According to PET-OMAD-S (machine-learned potential), ScPt7 in Fm-3m, no. 225 has a bulk modulus of 244 GPa.
At the DFT-r2SCAN level, WTi2Si2C5 in R3m, no. 160 shows a lattice constant a of 3.180 Å, a lattice constant c of 41.00 Å, a density of 5.492 g/cm³, a mean distance to the nearest neighbour of 1.943 Å, a shortest distance from Si to its first shell of neighbours of 1.879 Å and a longest distance from Si to its first shell of neighbours of 1.932 Å.
At the rev-vdW-DF2+SOC level, Zr2FeIr in P4/mmm (spins parallel) shows a net magnetic moment of 0.2 μB/atom.
According to PET-OMAD-S (machine-learned potential), ZnAl2SnN4 in Pm, no. 6 (remark: without LO-TO splitting) has a highest zone-center phonon frequency of 721 cm-1.
According to DFT-PBEsol, Ga2B3NAs4 in R3m, no. 160 has a density of states within about 0.2 eV of the Fermi level of 0.112 states/eV per atom.
At the DFT (LDA) level, In2CuVS4 in Amm2 shows a volume of 21 Å³/atom.
According to PBEsol+DMFT, CoNi2Sb8 in P-1, no. 2 has a calculated band gap of 0.0 eV.
At the DFT-PBEsol level, Al5N2PAs2 in R3m, no. 160 shows a density of states within about 0.2 eV of the Fermi level of 0.086 states/eV per atom.